First-principles data

compound; space group; functional; result
potassium lead actinium chloride KPb₂AcCl₈; No. 47; r²SCAN+rVV10 shifted to the HSE06 gap; "index of refraction along a at a wavelength of 589 nm 1.95; n_b(589 nm) 1.96; n_c(589 nm) 1.96"
strontium indium silicide Sr₂InSi₂; No. 127; r²SCAN; "closest Si–Si contact distance 2.36 Å; minimum indium–silicon bond distance d_min 3.00 Å; minimum strontium–silicon bond distance d_min 3.26 Å"
intermetallic SrPd₄Al₈; No. 139; r²SCAN; "partial DOS of Sr 4d states at E_F per eV and Sr atom 0.40; partial DOS of Pd 4d states at E_F per eV and Pd atom 0.16; partial DOS of Al 3p states at E_F per eV and Al atom 0.21"
intermetallic YScMg₄Zn₂; No. 115; r²SCAN; "reflectivity for light of wavelength 450 nm 53 %; reflectivity for light of wavelength 550 nm 53 %; reflectivity for light of wavelength 633 nm 54 %; reflectivity for light of wavelength 650 nm 55 %"
SnP₄O₁₂; No. 15; r²SCAN; "Sn 5s orbital occupancy per atom 0.6; occupied Sn 5s band center relative to the valence band maximum -9.00 eV; Sn 5p orbital occupancy per atom 0.9; occupied Sn 5p band center relative to the valence band maximum -6.28 eV; P 3p orbital occupancy per atom 1.1; occupied P 3p band center relative to the valence band maximum -6.09 eV"
LaAg₃(CN)₆·3H₂O; No. 193; r²SCAN+rVV10; "minimum oxygen–hydrogen bond distance d_min 0.97 Å; minimum carbon–nitrogen bond distance d_min 1.16 Å; minimum silver–carbon bond distance d_min 2.04 Å; minimum lanthanum–oxygen bond distance d_min 2.48 Å"
Pd₈Ge₂Si; No. 12; r²SCAN; "CIELAB lightness L* 79; a* (CIELAB colour) 1; colour coordinate b* 5; C* (CIELAB color) 5"
intermetallic La₂PdPtSn₄; No. 38; r²SCAN; "absorptive part of the interband relative permittivity at 3 eV 13; absorptive part of the interband relative permittivity at 5 eV 8.4"